{"formula": "Ba2Sr3Sb3", "sg": "P6_3/mcm, hexagonal", "xc": "r2SCAN+rVV10", "D_calc [g/cm³]": 4.79, "formation energy ΔE_cp relative to the most competing phases [meV atom⁻¹]": 20, "E_coh per atom [eV/atom]": 3.55, "N(E_F) [per eV per atom]": 0.13}
{"formula": "K3MoO5", "sg": "R-3m, rhombohedral", "xc": "r2SCAN", "D_calc [g/cm³]": 2.65, "formation energy ΔE_cp relative to the most competing phases [meV atom⁻¹]": 46, "E_coh per atom [eV/atom]": 4.48}
{"formula": "Ni2CrTh4N7", "sg": "Immm, orthorhombic", "xc": "r2SCAN+rVV10", "D_calc [g/cm³]": 10.60, "formation energy ΔE_cp relative to the most competing phases [meV atom⁻¹]": 59, "E_coh per atom [eV/atom]": 6.57, "N(E_F) [per eV per atom]": 0.30}
{"formula": "Li4Mn9O20", "sg": "P-1, triclinic", "xc": "r2SCAN+U", "D_calc [g/cm³]": 4.10, "formation energy ΔE_cp relative to the most competing phases [meV atom⁻¹]": 25}
{"formula": "ScAl4P5", "sg": "Cmc2_1, orthorhombic", "xc": "r2SCAN", "D_calc [g/cm³]": 2.37, "formation energy ΔE_cp relative to the most competing phases [meV atom⁻¹]": 134, "E_coh per atom [eV/atom]": 4.33}
{"formula": "BeAl2C2", "sg": "R3m, rhombohedral", "xc": "r2SCAN", "D_calc [g/cm³]": 2.86, "formation energy ΔE_cp relative to the most competing phases [meV atom⁻¹]": 48, "E_coh per atom [eV/atom]": 5.44}
{"formula": "Ni2GaSi", "sg": "P21/m", "xc": "PBEsol", "D_calc [g/cm³]": 7.23, "formation energy ΔE_cp relative to the most competing phases [meV atom⁻¹]": 62, "N(E_F) [per eV per atom]": 0.30}
{"formula": "AgScHf2S6", "sg": "P-31m, trigonal", "xc": "r2SCAN+rVV10", "D_calc [g/cm³]": 5.46, "formation energy ΔE_cp relative to the most competing phases [meV atom⁻¹]": 25, "E_coh per atom [eV/atom]": 5.57}